First-principles data

compound  symmetry  case  functional  DOS within ~0.2 eV of EF [states/eV per atom]
Pd₂In(110)  #12  7.4 Å slab  BEEF-vdW  0.489
TaAu₂Cu(110)  #99  6.1 Å slab  hybrid DFT (HSE06)  0.576
NiPo(101̄0)  #194  14.4 Å slab  DFT (LDA)  0.693
Ti₂GaN(112̄0)  #160  4.4 Å slab  hybrid DFT (HSE06)  0.267